Calculations on a (11-20)-oriented ordered ZnS0.75Se0.25 surface (space group P3m1) (3.8-Å-thick slab) with revPBE yield an electron affinity (EA) of 2.7 eV.

Calculations on Al4In4Sb7As (space group Fmm2) with PET-OMAD-S (machine-learned potential) yield a bulk elastic modulus of 47 GPa.

Calculations on the (11-20) surface of 2H-SiC (space group P63mc) (7.7 Å film, hydrogen-capped) with PBE+D3 (remark: doubtful: it includes the strain energy of another functional's geometry) yield an excess energy per unit surface area vs. the bulk and free H2 molecules of 0.123 J m⁻².

With GGA-PBE, we obtain for ordered GeTe0.25Se0.75 (space group R3m) an a-axis lattice constant of 8.094 Å, a cell length c of 10.62 Å, a density of 5.417 g cm⁻³, a nearest-neighbor distance averaged over all atoms of 2.685 Å and a mean separation ⟨d⟩ between germanium and its 3 closest neighbors of 2.713 Å.

With GGA-PBEsol, we obtain for a carbon dopant on a nitrogen site (site 3 of 4) in ordered Al0.5In0.5N (space group Cm) (1 of 16 replaced) a substitution energy of 3.7 eV.

With SCAN, we obtain for As substituting for P (site 3 of 3) in a sheet of SiP (1 in 18) (remark: doubtful) an ionization potential (IP) of 6.1 eV.

Calculations on a neutral Zr vacancy in ZrPt3Si4 (space group Pm) (32-atom cell) with GGA-PBE yield an electronic density of states near the Fermi level (within about 0.4 eV) of 0.444 states/eV per atom.

Calculations on C substituting for N (next to 1 Ge) in CdGeN2 (space group P3m1) (5.56% C) with GGA-PBEsol yield an electronic density of states near the Fermi level (within about 0.4 eV) of 0.162 states/eV per atom.